Calculated properties

Q: What does r2SCAN+rVV10 give for m-Hf0.25Zr0.75O2 (space group P21/c) with uncompensated oxygen vacancies at 6.25% of oxygen sites (stress-free, one quasi-random Zr24Hf8O60 cell) (remark: not checked against measurements)?
A: The orientationally averaged static dielectric constant, clamped cell is 19.9, the average high-frequency dielectric constant ε∞ is 5.95, the ε_min^S (static, smallest principal value) is 16.2, the ε2^S (static, ε1^S ≤ ε2^S ≤ ε3^S, principal values) is 20.9 and the largest eigenvalue of the static dielectric tensor at fixed strain is 22.8.

Q: What does r2SCAN give for an O atom (bonded to 1 In, 1 Ga and 2 Zn at 1.87 to 2.32 Å) in amorphous multicomponent oxide with In, Ga and Zn cations in a mole ratio of 1:1:4 (defect-free, quenched sample 1) (remark: such values missed their lab check; a learned potential made the glass)?
A: The ¹⁷O quadrupole coupling C_Q (eQV_zz/h) is 1.64 MHz and the asymmetry parameter of the nuclear quadrupole interaction is 0.59.